Formula; Space group; System; Method; Computed smallest direct gap [eV]
CaMg2Bi2; P-3m1; (0001) surface, 15.2 Å film; PBE0@PBE; 1.806